{"formula": "SrRhGa3", "sg": "I4mm", "case": "neutral Ga vacancy (5-fold site), 25-atom cell", "xc": "r2SCAN+D3(BJ)-ATM", "N(E) within ~0.4 eV of EF [states/eV per atom]": 0.498}
{"formula": "YAl₃C₃", "sg": "P6₃/mmc", "case": "Al-site Sn (SnAl) (3-fold site), 1 of 18 replaced", "xc": "hybrid DFT (HSE06)", "remark": "doubtful: it includes the strain energy of another functional's geometry", "substitutional energy [eV]": 3.04}
{"formula": "Cu₅Sb", "sg": "C2/m", "case": "Sb-site Pb (PbSb), 1 of 6 replaced", "xc": "DFT (PBEsol)", "N(E) within ~0.4 eV of EF [states/eV per atom]": 0.288}
{"formula": "In₂GaAl₃Sb₆", "sg": "Pmm2", "case": "neutral vacancy on the In sublattice (VIn), 48 atoms per supercell", "xc": "hybrid DFT (HSE06)", "calculated width of the largest electronic gap close to EF [eV]": 0.763, "calculated occupied-unoccupied gap [eV]": 0.000}
{"formula": "In₆PAs₄Sb", "sg": "P3m1", "case": "neutral vacancy on the In sublattice (VIn) (site 5 of 6), 36 atoms per supercell", "xc": "DFT (LDA)", "remark": "doubtful", "net magnetic moment of the simulation cell (spin only) [Bohr magnetons]": 0.376, "maximum site-projected spin moment [Bohr magnetons]": 0.050}
{"formula": "mitrofanovite Pt3Te4", "sg": "R-3m", "case": "Fe substituting for Pt (next to 3 Pt and 3 Te), 1 in 12", "xc": "DFT (r2SCAN)", "a-axis length [Å]": 4.005, "cell length c [Å]": 37.09, "⟨d⟩ from the doped site to its 6 NNs [Å]": 2.636, "atomic volume change ΔΩ/Ω0 [%]": 0.206}
{"formula": "Ta₃W₂N₅", "sg": "Amm2", "case": "neutral vacancy on the N sublattice (VN) (site 3 of 5), 50-atom host supercell, chemical potentials taken from the elemental phases", "xc": "DFT (PBEsol)", "formation energy [eV]": 2.86}
{"formula": "Cr₂Rh₂C", "sg": "R3̄m", "case": "(101̄1) face, 7.0-Å-thick slab", "xc": "DFT (PBEsol)", "net spin moment [μ_B/atom]": 0.12}
{"formula": "Cd4Se3Te", "sg": "P-4m2", "xc": "hybrid DFT (HSE06)", "a-axis length [Å]": 4.426, "cell length c [Å]": 12.45}
{"formula": "MgCoO₃", "sg": "R3̄", "case": "(0001) face, 4.5-Å-thick slab", "xc": "DFT (PBEsol)", "maximum site-projected spin moment [Bohr magnetons]": 0.730}
{"formula": "SrMgPdGe2", "sg": "I-4m2", "case": "(100) surface, 4.3 Å film", "xc": "r2SCAN+rVV10", "remark": "doubtful", "N(E) within ~0.2 eV of EF [states/eV per atom]": 0.498}
{"formula": "SrSnF₆", "sg": "P312", "case": "Sn-site Pb (PbSn), 1 of 6 replaced", "xc": "r2SCANh", "calculated width of the largest electronic gap close to EF [eV]": 6.240, "calculated occupied-unoccupied gap [eV]": 6.240}
{"formula": "Sc₂RuNi", "sg": "Fm3̄m", "xc": "DFT (PBEsol)", "K0 [GPa]": 140}
{"formula": "FePdNi2N", "sg": "P4/mmm", "xc": "HISS", "maximum site-projected spin moment [Bohr magnetons]": 3.068}
{"formula": "LaIrNi₂", "sg": "R3m", "case": "Ir-site Ag (AgIr), 1 of 8 replaced", "xc": "DFT (PBEsol)", "N(E) within ~0.4 eV of EF [states/eV per atom]": 0.879}
{"formula": "ordered W₁.₅Mo₁.₅Al", "sg": "Pmm2", "case": "W-site Mn (MnW) (site 1 of 2), 1 of 12 replaced", "xc": "hybrid DFT (HSE06)", "substitutional energy [eV]": 2.50}
{"formula": "Al₂AsBi", "sg": "I4̄2d", "case": "neutral vacancy on the Al sublattice (VAl), 32 atoms per supercell", "xc": "mBEEF", "calculated width of the largest electronic gap close to EF [eV]": 0.889, "calculated occupied-unoccupied gap [eV]": 0.000}
{"formula": "Sc3Ga3Al2N8", "sg": "Cmm2", "case": "Cd substituting for Al (site 2 of 2), 1 in 4", "xc": "B1WC", "calculated width of the largest electronic gap close to EF [eV]": 1.998, "calculated occupied-unoccupied gap [eV]": 0.000, "net magnetic moment of the simulation cell (spin only) [Bohr magnetons]": 0.999, "maximum site-projected spin moment [Bohr magnetons]": 0.181}
{"formula": "BaB₂GeO₆", "sg": "R3̄", "xc": "DFT (PBEsol)", "Hill-averaged shear modulus GH [GPa]": 49.64, "modulus of elasticity (Hill average) [GPa]": 130.8, "c11 [GPa]": 269.3, "c12 [GPa]": 79.56}
{"formula": "MgRh2Si", "sg": "Fm-3m", "case": "neutral Si-on-Mg antisite, 32-atom cell, from the pure elements", "xc": "AM05", "remark": "doubtful: it includes the strain energy of another functional's geometry", "formation energy [eV]": 0.00}
{"formula": "ZnReF₆", "sg": "R3̄", "xc": "DFT (PBEsol)", "lowest zone-center optical phonon frequency (negative if imaginary) [1/cm]": 106.8}
{"formula": "ordered Cd₀.₂₅Hg₀.₅Zn₀.₂₅S", "sg": "P3m1", "xc": "DFT (r2SCAN)", "atomic volume [Å^3/atom]": 24.2}
{"formula": "Sr₃Al₂Sn₂", "sg": "Immm", "xc": "r2SCAN+SOC", "remark": "doubtful: it includes the strain energy of another functional's geometry", "enthalpy of formation [eV per atom]": -0.62}
{"formula": "Sr₂Pt₆BP", "sg": "R3̄m", "xc": "DFT (LDA)", "N(E) within ~0.4 eV of EF [states/eV per atom]": 0.370}